We ran DFT (r2SCAN) on Y4O4S3 (Amm2) and found that its E_f is -3.17 eV atom⁻¹.
We ran DFT (r2SCAN) on DyFeBr (R-3m) and found that its ρ_calc is 6.79 g cm⁻³, its energy relative to competing phases is 36 meV per atom and its density of states at the Fermi level is 0.33 per eV per atom.
We ran r2SCAN+rVV10 on Ga4Sb3As (P-43m) and found that its shear modulus μ is 37 GPa and its Young's modulus E is 92 GPa.
When Ag2WS4 (I-42m) is calculated with hybrid DFT (HSE06), the calculated direct band gap is 2.49 eV and the bandgap calculated with spin–orbit coupling (SOC) is 2.07 eV.
We ran r2SCAN+U, scaled to measurement on Mg2ZnO3 (Cmc21) and found that its Eem(Mn²⁺) from r²SCAN+U is 2.42 eV.
We ran an optimally tuned hybrid with spin-orbit coupling on SrP3 (C2/m) and found that its calculated energy band gap is 0.99 eV.
We ran DFT (r2SCAN) on the (100) surface of Ga15SbTe8Se32 (I-4) and found that its E_surf is 0.22 J/m^2.
When the (0 0 1) face of BaCdSe2 (Pnma) is calculated with r2SCAN+rVV10, the E_surf is 0.64 J/m^2.
We ran DD-RSH-CAM with spin-orbit coupling on ordered Mg0.4Cd0.6Te0.2S0.8 (I-4m2) and found that its calculated bandgap difference (lowest direct − fundamental, DD-RSH-CAM) is 0.00 eV.
We ran DFT (r2SCAN) on ordered Ta1.5Nb0.5Co (Fmm2) and found that its incompressibility is 230 GPa.
When the (101) surface of Ti2AuAl (I4/mmm) is calculated with DFT (r2SCAN), the E_surf is 2.01 J/m^2.
When Rb3Ca2F7 (P42/mnm) is calculated with DFT (r2SCAN), the ρ_calc is 3.47 g cm⁻³, the energy relative to competing phases is 3 meV per atom and the atomization energy per atom is 4.62 eV atom⁻¹.
When FeZr24W7N48 (Cm) is calculated with hybrid DFT (HSE06), the calculated energy band gap is 1.81 eV.
When the (1 1 2) face of CaRhIn (Pnma) is calculated with r2SCAN+rVV10, the E_vac − EF is 3.66 eV.
We ran DFT (r2SCAN) on the (0 1 0) face of ordered In0.75Al0.25N (Cm) and found that its ionization potential is 5.50 eV.
We ran r2SCAN+rVV10 on MnPd3Te8 (C2/m) (remark: the magnetic order is undecided) and found that its total magnetic moment per atom is 0.00 μ_B/atom.